| Crystal | System | Method | Remark | Result |
|---|---|---|---|---|
| polar orthorhombic Hf0.5Zr0.5O2 (space group 29) with cation-site Ca at 9.38% and compensating O vacancies on 4.69% of the O sublattice | zero stress, single Zr15Hf14Ca3O61 SQS, homogeneous polarization switching via Pbcm, O ions crossing the cation planes | DFT-PBEsol | not checked against measurements; a more distorted form of the stress-free polar phase is lower | switching barrier 125.4 meV per formula unit; energy of the reversed state relative to the start, with the dopants left in place -10.4 meV per formula unit; spontaneous polarization (half the charge switched along c) 72.7 μC/cm² |
| gas-phase reaction ZnMe(CH2Ph) → ZnMe + CH2Ph | - | a collision-limit estimate on CCSD(T)//PBE0-D3(BJ) | not checked against measurements | log10 of an upper bound on the high-pressure rate constant in s⁻¹ (200 °C) -11.9; log10 of an upper bound on the high-pressure rate constant in s⁻¹ (300 °C) -6.7; log10 of an upper bound on the high-pressure rate constant in s⁻¹ (400 °C) -3.0 |